First-principles data

crystal	method	remark	result
Ti monomer at a close-packed step on Ag(100)	transition-state theory on PBEsol with r2SCAN+rVV10's prefactor	the same calculation in r2SCAN+rVV10 missed its lab check on barriers; the adatom is metastable, as it's lower once it enters or rearranges the surface	rate per path of descending the step by a hop (25 °C) 2.6e-06 s⁻¹; rate per path of descending the step by a hop (100 °C) 0.012 s⁻¹; rate per path of descending the step by a hop (250 °C) 190 s⁻¹; rate per path of descending the step by a hop (400 °C) 41000 s⁻¹
single Bi atom adsorbed at an A-type, square-microfaceted step of Os(0001)	transition-state theory on r2SCAN+rVV10	this method missed its lab check on barriers	rate per path of descending the step by a hop (25 °C) 2.2e+09 s⁻¹; rate per path of descending the step by a hop (100 °C) 7.7e+09 s⁻¹; rate per path of descending the step by a hop (250 °C) 3.2e+10 s⁻¹
Pd monomer at a close-packed step on Pt(100)	transition-state theory on RPBE with r2SCAN+rVV10's prefactor	the same calculation in r2SCAN+rVV10 missed its lab check on barriers	rate per path of descending the step by a hop (25 °C) 0.025 s⁻¹; rate per path of descending the step by a hop (100 °C) 17 s⁻¹; rate per path of descending the step by a hop (250 °C) 28000 s⁻¹; rate per path of descending the step by a hop (400 °C) 1.7e+06 s⁻¹
a single Mg adatom at an A step (with a square microfacet) of Al(111)	transition-state theory on RPBE with r2SCAN+rVV10's prefactor	the same calculation in r2SCAN+rVV10 missed its lab check on barriers	rate per path of descending the step by a hop (25 °C) 2.8e+09 s⁻¹; rate per path of descending the step by a hop (100 °C) 1.1e+10 s⁻¹; rate per path of descending the step by a hop (250 °C) 5.1e+10 s⁻¹
a single Mg adatom at an A step (with a square microfacet) of Rh(111)	transition-state theory on PBEsol	the same calculation in r2SCAN+rVV10 missed its lab check on barriers	rate per path of descending the step by a hop (25 °C) 42000 s⁻¹; rate per path of descending the step by a hop (100 °C) 1.5e+06 s⁻¹; rate per path of descending the step by a hop (250 °C) 8.7e+07 s⁻¹; rate per path of descending the step by a hop (400 °C) 8.3e+08 s⁻¹
one adsorbed titanium atom at a step with a triangular microfacet (B type) on the (111) surface of iridium	transition-state theory on PBEsol with r2SCAN+rVV10's prefactor	the same calculation in r2SCAN+rVV10 missed its lab check on barriers	rate per path of descending the step by a hop (25 °C) 47 s⁻¹; rate per path of descending the step by a hop (100 °C) 7000 s⁻¹; rate per path of descending the step by a hop (250 °C) 2.1e+06 s⁻¹; rate per path of descending the step by a hop (400 °C) 5.1e+07 s⁻¹